First-principles data

monoclinic ordered Ba2GeSe2Te0.5S1.5 (Pm) by DFT (r2SCAN) (remark: doubtful: the cell and its end members may not have kept one structure) => formation energy referenced to the P21/m phases of Ba2GeSe2Te2 and Ba2GeSe2S2 7.769 meV/atom
monoclinic TaVO5(001) surface (P21/m), slab thickness = 12.4 Å by hybrid DFT (HSE06) => electron affinity χ 5.0 eV
monoclinic ordered Ga0.25Al0.75Sb0.5As0.5 (Pm) by DFT-PBEsol => volume per atom 26 Å³ per atom
SnSi3Ge4 (Fmm2) by DFT (r2SCAN) => average distance between Si and its 4 nearest neighbours 2.426 angstrom
cubic NaCu2 (Fd-3m) by r²SCAN+SOC => N(E) within ~0.4 eV of E_F 0.275 states/eV per atom
tetragonal Sr2HfSnO6(100) surface (I4/m), slab thickness = 5.6 Å by r²SCAN+D3(BJ) => γ_surf 1.4 J/m2
NiCu (Pm-3m), (110) surface, 9.8 Å film by DFT-PBEsol => magnetic moment per atom 0.1 μ_B/atom
rhombohedral WSeTe (R3m) by DFT (LDA) => formation energy from the elements -0.3 eV per atom